Calculated properties

At the r2SCAN+rVV10 level, C11H11IN4O (No. 2) shows an average C Bader charge of 0.40 e, an average H Bader charge of 0.17 e, an average O Bader charge of -1.22 e, an average N Bader charge of -1.06 e and an average I Bader charge of -0.73 e.